Task: estimate the r²SCAN result for La2Si3O9 in P63/m (at 300 K).
Answer: 50% quantile of the κL-weighted phonon frequency distribution for a 100 nm grain size 70 cm^-1 and 90% quantile of the κL-weighted phonon frequency distribution for a 100 nm grain size 399 cm^-1

Q: What does r²SCAN+rVV10 give for Cs2Zn3S4 in Ibam?
A: The calculated smallest direct band-gap energy Eg,dir is 3.49 eV.

Q: What does r²SCAN+U give for trigonal strontium manganese iron oxide (Sr3Mn2FeO9) in P-3m1, no. 164?
A: The Δa/a (%) per 1% ΔV/V is 0.33 and the percentage change in lattice constant c for a volume change of 1% is 0.34.

Q: What does r²SCAN give for monoclinic Sc3Se2S2 in C2/m, no. 12?
A: The maximum phonon frequency is 322 cm^-1, the arithmetic mean of the phonon frequencies is 199 cm^-1, the Debye temperature from the mean phonon frequency is 382 K, the widest phononic band gap is 0 cm^-1, the ZPVE is 37.1 meV atom⁻¹ and the cV(298 K) is 0.449 kJ/(kg K).

Task: estimate the r²SCAN result for monoclinic magnesium manganese nitride (Mg2MnN2) in C2/m, no. 12.
Answer: Mg a-axis RMS displacement at 298 K 0.078 Å, u_rms(Mg) along b at 298 K 0.068 Å, u_rms of Mg along c at 298 K 0.082 Å, Mn a-axis RMS displacement at 298 K 0.078 Å, u_rms(Mn) along b at 298 K 0.081 Å and u_rms of Mn along c at 298 K 0.074 Å

Task: estimate the HSE06 + spin-orbit coupling result for electrons in Li4Ta3NbO12 in R3.
Answer: Seebeck coefficient at 900 K and a carrier concentration of 1e+18 cm⁻³ -806 μV/K, Seebeck coefficient at 900 K and a carrier concentration of 1e+19 cm⁻³ -608 μV/K, Seebeck coefficient at 900 K and a carrier concentration of 1e+20 cm⁻³ -409 μV/K and Seebeck coefficient at 900 K and a carrier concentration of 1e+21 cm⁻³ -210 μV/K

Q: What does r²SCAN+rVV10 give for rhombohedral BiSiTe3 in R-3, no. 148 (remark: without LO-TO splitting)?
A: The top zone-centre optical mode is 495 cm^-1.

Q: What does r²SCAN + spin-orbit coupling give for electrons in the conduction band of orthorhombic AgAsS in Pnma, no. 62 (remark: The undoped crystal's own electrons and holes change the coefficient by 10 μV/K or more up to 10¹⁹ per cm³ at 300 K, up to 10¹⁹ at 600 K and up to 10²⁰ at 900 K, and the second set's often at heavier doping and lower temperature too. Those values hang on the gap, and on giving electrons and holes the same relaxation time. r2SCAN usually makes a gap too narrow. HSE06 gives these bands a gap of 0.60 eV)?
A: The peak τ-scaled power factor σS²/τ at room temperature is 12 ×10¹⁰ W/(m K² s), the peak τ-scaled power factor σS²/τ at 600 K is 34 ×10¹⁰ W/(m K² s) and the peak τ-scaled power factor σS²/τ at 900 K is 52 ×10¹⁰ W/(m K² s).